Simulation summary

Within HSE, a neutral interstitial H atom in Sr₂Zn₃Ga₅ (space group P4̄m2, No. 115) (calculated in a cell of 30 atoms) (remark: doubtful) is found to have a density of states within about 0.4 eV of the Fermi level of 0.251 states/eV per atom.